Formula & Symmetry & System & Functional & Remark & Heat of formation [eV atom⁻¹] \\
\hline
Bi$_2$Sb$_2$STe$_5$ & - & 2D slab & PBEsol & - & -0.2 \\
Ta$_2$Ni & I4/mmm & - & HSE06 & doubtful: it includes the strain energy of another functional's geometry & -0.1 \\
Li$_3$GaH$_6$ & C2/m & - & HSE06 & doubtful: it includes the strain energy of another functional's geometry & -0.2 \\
GaSnBi & I4mm & - & PET-OMAD-S (machine-learned potential) & - & 0.0 \\
K$_2$NbVS$_4$ & P$\bar{6}$m2 & - & LDA & - & -1.3 \\
Bi$_3$SbSeTe$_5$ & R3m & - & r2SCAN+D4 & doubtful: it includes the strain energy of another functional's geometry & -0.3 \\
TaRh & P2$_1$/m & - & PET-OMat-S (machine-learned potential) & - & -0.5 \\
CdLa5S8 & I-4 & - & r2SCAN & - & -2.2 \\